First-principles data

With r2SCAN, we obtain for P_O (site 1 of 2) in HfZrSi2O8 (space group I-4) (1 in 16) (remark: doubtful: it includes the strain energy of another functional's geometry) a substitution energy E_sub of 8.64 eV. Calculations on Hf_Ti in ZrTiTe4 (space group P2/m) (1 in 4) with r2SCAN+rVV10 (remark: doubtful: it includes the strain energy of another functional's geometry) yield a substitution energy E_sub of -0.52 eV. With PBE, we obtain for As_Se (site 1 of 2) in Zn3SSe2 (space group P3m1) (1 in 8) a substitution energy E_sub of 1.89 eV. With MACE-MPA-0 (machine-learned potential), we obtain for N_O (site 1 of 4) in Lu2TaNbO8 (space group P2) (1 in 16) a substitution energy E_sub of 4.48 eV. Calculations on Sn_Al (site 2 of 3) in Ga4Al3As7 (space group R3m) (1 in 9) with LDA (remark: doubtful: it includes the strain energy of another functional's geometry) yield a substitution energy E_sub of 1.80 eV. With r2SCAN+D3(BJ), we obtain for Cl_S (site 3 of 4) in HfSnS4 (space group P3m1) (1 in 16) a substitution energy E_sub of 0.06 eV. With r2SCAN, we obtain for Ga_Al (site 2 of 2) in NbNiAl2 (space group I-4m2) (1 in 18) a substitution energy E_sub of 0.10 eV. With r2SCAN+D4, we obtain for Cd substituting for Al (site 1 of 3) in GaAl3N4 (space group Pm) (1 in 12) (remark: doubtful: it includes the strain energy of another functional's geometry) a substitution energy E_sub of 6.17 eV. Calculations on O_N in MgGeN2 (space group R-3m) (1 in 14) with LDA (remark: doubtful: it includes the strain energy of another functional's geometry) yield a substitution energy E_sub of -1.24 eV. With LDA, we obtain for Nb_W in WSiC2 (space group P6_3mc) (1 in 8) (remark: doubtful: it includes the strain energy of another functional's geometry) a substitution energy E_sub of -0.72 eV. With AM05, we obtain for I substituting for S in Pb3S2Se (space group I4/mmm) (1 in 10) (remark: doubtful: it includes the strain energy of another functional's geometry) a substitution energy E_sub of 0.55 eV. Calculations on Zn_Li in NaLiAl2O4 (space group Pc) (1 in 4) with PBE yield a substitution energy E_sub of 3.54 eV. With r2SCAN, we obtain for Co_Si (site 1 of 8) in Ge2Si4C (space group Cm) (1 in 16) a substitution energy E_sub of 1.15 eV. Calculations on Se_Sb (next to 1 Cd and 3 Sn) in CdSnSb2 (space group R3m) (1 in 14) with PBEsol yield a substitution energy E_sub of -0.15 eV. With PBE, we obtain for Nb_Zr in ZrPt3Si4 (space group Pm) (under -3% of biaxial strain in the (001) plane (on the ordered crystal's own axes), 1 in 4) (remark: doubtful: it includes the strain energy of another functional's geometry) a substitution energy E_sub of -0.14 eV. With PBE, we obtain for Bi_Hf in Ti3HfCN3 (space group R3m) (1 in 4) (remark: doubtful: it includes the strain energy of another functional's geometry) a substitution energy E_sub of 8.29 eV. With MACE-MPA-0 (machine-learned potential), we obtain for Zn_Si in SrSi2-type BaSi2 (1 in 16) a substitution energy E_sub of -0.14 eV. Calculations on Pb substituting for Li in LiOH (space group P4/nmm) (under -1% of biaxial strain in the (001) plane, 1 in 8) with LDA (remark: doubtful: it includes the strain energy of another functional's geometry) yield a substitution energy E_sub of 5.86 eV. With r2SCAN, we obtain for O_N (next to 4 Hf and 2 Zr) in HfZrN2 (space group Pmma) (1 in 16) (remark: doubtful: it includes the strain energy of another functional's geometry) a substitution energy E_sub of -1.55 eV. Calculations on Cd_Al in GaAlSb2 (space group R3m) (1 in 7) with LDA (remark: doubtful: it includes the strain energy of another functional's geometry) yield a substitution energy E_sub of 0.96 eV. Calculations on Hf_Ta in TaNb2WRu2 (space group P4mm) (1 in 4) with r2SCAN yield a substitution energy E_sub of -0.46 eV. With r2SCAN, we obtain for Ge_Ga (site 3 of 6) in Ga3N2P (space group P3m1) (1 in 18) a substitution energy E_sub of 1.30 eV. With LDA, we obtain for P_Te (site 4 of 8) in VMo3Te8 (space group Pm) (1 in 16) (remark: doubtful: it includes the strain energy of another functional's geometry) a substitution energy E_sub of 0.34 eV. Calculations on Bi_Ta in TaNbVN3 (space group R3) (1 in 4) with r2SCAN yield a substitution energy E_sub of 7.49 eV. Calculations on In_Cd in CdZn3Se4 (space group P-43m) (1 in 4) with RPBE (remark: doubtful: it includes the strain energy of another functional's geometry) yield a substitution energy E_sub of 0.96 eV. With PBEsol, we obtain for As_Se (next to 3 Mo) in TaMoSe4 (space group P-6m2) (1 in 16) (remark: doubtful: it includes the strain energy of another functional's geometry) a substitution energy E_sub of 1.43 eV. With r2SCAN, we obtain for As_Si (site 8 of 10) in Sn2GeSi5 (space group Cm) (1 in 30) (remark: doubtful) a substitution energy E_sub of 0.23 eV. With PBE, we obtain for Ge_Ga (site 2 of 5) in Ga5P4As (space group Cm) (1 in 15) (remark: doubtful: it includes the strain energy of another functional's geometry) a substitution energy E_sub of 1.61 eV. With PBEsol, we obtain for Re_W in CoWP (space group Pnma) (1 in 8) a substitution energy E_sub of 0.33 eV. Calculations on Pb_In (site 2 of 3) in In3Ga2P3As2 (space group Cm) (1 in 9) with MACE-MPA-0 (machine-learned potential) yield a substitution energy E_sub of 1.22 eV. Calculations on Ge_P (site 1 of 4) in Cu4SnP10 (space group R3m) (1 in 20) with r2SCAN+rVV10 (remark: doubtful: it includes the strain energy of another functional's geometry) yield a substitution energy E_sub of 1.26 eV. Calculations on Ti_Ta in TaIrO4 (space group Pmn2_1) (1 in 4) with r2SCAN yield a substitution energy E_sub of -1.56 eV.